At the r²SCAN level, Cu8Au2Si [C2/m] shows a CIE L* of 84, a redness (a*) of 4, a b* (CIELAB color) of 9 and a C* of 9. According to r²SCAN, BaAu4 [C2/m] has a CIE L* of 76, a redness (a*) of -2, a b* (CIELAB color) of 1 and a C* of 2. According to r²SCAN, CaNiAl [Pbcm] has a CIE L* of 79, a redness (a*) of 0.00, a b* (CIELAB color) of 4 and a C* of 4. At the r²SCAN level, Hf2AgZn6 [No. 191] shows a CIE L* of 78, a redness (a*) of 0.00, a b* (CIELAB color) of 5 and a C* of 5. According to r²SCAN, Zr3ZnS [No. 63] has a CIE L* of 76, a redness (a*) of 0.00, a b* (CIELAB color) of 3 and a C* of 3. According to r²SCAN, Sc3TaIr4 [No. 139] has a CIE L* of 71, a redness (a*) of 6, a b* (CIELAB color) of 5 and a C* of 8. At the r²SCAN level, TiTa2C3 [No. 71] shows a CIE L* of 65, a redness (a*) of 8, a b* (CIELAB color) of 4 and a C* of 9. According to r²SCAN, SrAuZnGe2 [I-4m2] has a CIE L* of 74, a redness (a*) of 1, a b* (CIELAB color) of -7 and a C* of 7. At the r²SCAN level, SrRh2Cu4 [No. 139] shows a CIE L* of 79, a redness (a*) of 1, a b* (CIELAB color) of 2 and a C* of 2. At the r²SCAN level, ZrPt8Al2 [No. 71] shows a CIE L* of 80, a redness (a*) of 0.00, a b* (CIELAB color) of 2 and a C* of 2. At the r²SCAN level, Mg2CuAg5 [Pbam] shows a CIE L* of 92, a redness (a*) of 7, a b* (CIELAB color) of 25 and a C* of 26. At the r²SCAN level, NbV2W3Mo6 [No. 65] shows a CIE L* of 81, a redness (a*) of 1, a b* (CIELAB color) of 0.00 and a C* of 1. At the r²SCAN level, Ni6PdAl [P4/mmm] shows a CIE L* of 85, a redness (a*) of 0.00, a b* (CIELAB color) of 3 and a C* of 3. According to r²SCAN, HoPd3S4 [Pm-3n] has a CIE L* of 69, a redness (a*) of 4, a b* (CIELAB color) of 3 and a C* of 5. At the r²SCAN level, MgPt7Sb2 [No. 139] shows a CIE L* of 84, a redness (a*) of 2, a b* (CIELAB color) of 2 and a C* of 3. At the r²SCAN level, Hf4FeCo3 [I4/mmm] shows a CIE L* of 74, a redness (a*) of -2, a b* (CIELAB color) of -3 and a C* of 4.